Computed values

Cleavage along the (111) plane of boron arsenide (BAs) (F-43m, #216) (interlayer spacing 2.07 Å at the cut, B termination on one face and As on the other) was studied in PBEsol on rescaled r2SCAN geometries (remark: not checked against measurements; may depend on the slab's thickness), where its relaxed work of separation W_sep in the 1×1 surface cell (both surfaces combined) equals 4.22 J m⁻² and its unrelaxed work of separation (both surfaces combined) equals 4.65 J m⁻². H_i near the a-SiO2/1L-MoS2 interface (0.4 Å inside 1L MoS2 from interface #1, 1 O neighbours at charge +1, 1 S neighbours at charge -1) was studied in HSE06+D3(BJ) (remark: one site in one model; this method missed its lab check), where its 0/-1 transition energy above the valence-band top of single-layer MoS2 equals 1.77 eV, its ε(0/-1) below the CBM of monolayer MoS2 equals 0.35 eV, its defect level (0/-1) above EV of a-SiO2 equals 4.47 eV and its EC − Et (0/-1, a-SiO2) equals 3.00 eV. Aluminum-site gallium paired with interstitial copper in sapphire (alumina) (defect charge of +1) was studied in r2SCAN (remark: such values missed their lab check, which had only other elements), where its initial-state chemical shift of the aluminum 2p binding energy for one atom 0.2 Å from the centre of the defect, referenced to the perfect lattice equals 0.60 eV and its initial-state chemical shift of the aluminum 2p binding energy for one atom 4.6 Å from the centre of the defect, referenced to the perfect lattice equals 0.58 eV. An O atom (bonded to 3 In; 2.86 Å from the defect) at an O vacancy (charge +2; the missing O was bonded to 3 In and 1 Ga; nearest metals In at 2.4 Å, In at 2.5 Å, Ga at 2.6 Å, In at 2.8 Å and Zn at 3.4 Å) in amorphous 5:1:6 indium-gallium-zinc oxide was studied in HSE06 on r2SCAN geometries (remark: such values missed their lab check; a learned potential made the glass), where its ¹⁷O C_Q equals 5.67 MHz. An O atom (bonded to 3 In and 1 Ga at 1.90 to 2.39 Å) in amorphous In-Ga oxide (In:Ga = 3:1) (defect-free, quenched sample 8) was studied in HSE06 on r2SCAN geometries (remark: such values missed their lab check; a learned potential made the glass), where its ¹⁷O C_Q equals 2.58 MHz. Within r2SCAN+rVV10, Zr/Ru(10-10) (single adatom) (remark: this method missed its lab check on barriers; the slab's magnetism may be an artefact) is found to have a hopping barrier along the easiest diffusion direction of 0.080 eV and an adatom migration barrier for hopping in the second most favorable direction of 1.276 eV. An ordered monolayer of the sulfonic acid C8H18O3S (R-SO3H → RSO3* + ½ H2, R = octyl) on bare Rh(111) surface (1-molecule cell, 4.02 molecules/nm²) was studied in rev-vdW-DF2, where its tail gauche bond count equals 0 per cell, its average number of bonds to the surface equals 3 per molecule and its average O–Rh bond length (molecule–surface) equals 2.22 Å. C at the Σ9 (114)[1-10] symmetric tilt grain boundary in fcc Ir (interstitial, 3.19 solute atoms per nm²) was studied in PBEsol + spin-orbit coupling + Landauer transport (remark: the same calculation in r2SCAN missed its lab check on pure metals' clean boundaries; a lower structure may exist; may not be converged), where its change in specific resistance relative to the clean grain boundary equals 0.079 fΩ m², its RA equals 0.663 fΩ m², its average reflection probability R equals 56.4 % and its Landauer–Büttiker conductance per unit area equals 0.8503 ×10¹⁵ S/m². HI adsorbed on Al-terminated θ-CuAl2(001) precovered with 6.8 I per nm² (1.46 nm² cell) was studied in r2SCAN+rVV10//rev-vdW-DF2 (remark: the same calculation in rev-vdW-DF2 missed its lab check on clean surfaces), where its ΔE_ads (negative for stable adsorption) equals -0.28 eV. Within rev-vdW-DF2, the reaction HfCl4(g) + SiCl4(g) + 4 H2(g) → HfSi(s) + 8 HCl(g) (remark: this method missed its lab check, putting depositions too far uphill) is found to have an E_elec(products) − E_elec(reactants) of 6.89 eV, a ΔrG at 200 °C, pi = 1 bar for every gas of 5.46 eV, a ΔrG at 300 °C, pi = 1 bar for every gas of 5.16 eV and a ΔrG at 400 °C, pi = 1 bar for every gas of 4.86 eV. Nitrogen-site arsenic paired with gallium-site manganese in hexagonal gallium nitride (charge +1, spin 3/2, about Cs symmetry, nucleus: As with 1 Mn at 2.28 Å and 3 Ga at 2.30 to 2.31 Å, part of the defect, 2.28 Å from the atom with the most spin) was studied in r2SCAN on HSE06 geometries (remark: the isotropic part lacks core polarization; in a test radical the isotropic part was over 25% off the all-electron value), where its isotropic hyperfine coupling to arsenic-75 equals -25.8 MHz and its ⁷⁵As anisotropic HFCC (A∥ − A_iso)/2 equals -18.5 MHz. Within optB86b-vdW on r2SCAN geometries, Au migration by the vacancy mechanism in RuTi (Pm-3m) (on Ru's site, paired with a vacancy of Ru) (remark: the same calculation in r2SCAN missed its lab check; an upper bound) is found to have a diffusion activation energy at constant vacancy concentration of 3.67 eV. gaseous Sb(OH)2 (name: dihydroxoantimony) was studied in binary-encounter-Bethe (BEB) theory on G0W0 levels//ωB97X-D3(BJ) (remark: not checked against measurements), where its total ionisation cross section σ_ion for 50 eV electrons equals 8.05 Å², its total ionisation cross section σ_ion for 70 eV electrons equals 8.50 Å², its total ionisation cross section σ_ion for 100 eV electrons equals 8.30 Å², its total ionisation cross section σ_ion for 200 eV electrons equals 6.67 Å², its total ionisation cross section σ_ion for 500 eV electrons equals 3.96 Å² and its total ionisation cross section σ_ion for 1000 eV electrons equals 2.41 Å². An O atom (of a hydroxyl; neighbours In at 2.22 Å (which has 6 O), In at 2.26 Å (6 O), Zn at 2.29 Å (5 O); H at 0.973 Å; 0.97 Å from the defect) at interstitial H (charge +1; as a hydroxyl; nearest metals Zn at 2.3 Å, Zn at 2.5 Å, In at 2.7 Å, In at 2.7 Å and In at 2.7 Å) in amorphous In-Zn mixed oxide with a molar In-to-Zn ratio of 1:2 was studied in LAK on r2SCAN geometries (remark: such values missed their lab check; a learned potential made the glass), where its ¹⁷O C_Q equals -6.50 MHz and its electric-field-gradient (EFG) asymmetry η equals 0.66. A hydroxyl's O at interstitial H (charge +1) in amorphous 4:1:1 indium-gallium-zinc oxide was studied in HSE06 on r2SCAN geometries (remark: such values missed their lab check; a learned potential made the glass; some sites aren't minima in HSE06; some sites include a lasting rearrangement of the glass), where its ¹⁷O NMR quadrupolar coupling magnitude abs(C_Q), averaged over the 6 sites with 2 O–In and 1 O–Zn bonds each equals 4.43 MHz and its mean abs(C_Q) of ¹⁷O over 11 sites coordinated by 3 In equals 5.23 MHz. Zirconium-site magnesium paired with zirconium-site niobium in baddeleyite (zirconia) (charge -2, spin 1/2, about C1 symmetry, nucleus: Mg with 6 O at 2.04 to 2.28 Å, part of the defect, 3.16 Å from the atom with the most spin) was studied in r2SCAN on HSE06 geometries (remark: the isotropic part lacks core polarization), where its isotropic HFCC of magnesium-25 equals -1.21 MHz and its anisotropic ²⁵Mg hyperfine coupling constant b (A∥ = a + 2b) equals -0.14 MHz.